Simulation summary

When SnWO₅ (Pmn2₁) (+3% uniaxial deformation along [100], cell otherwise fixed) is calculated with DFT-PBEsol, the theoretical smallest direct gap is 1.008 eV.

When GeSiN2O (Cc) is calculated with DFT-PBE, the theoretical smallest direct gap is 3.959 eV.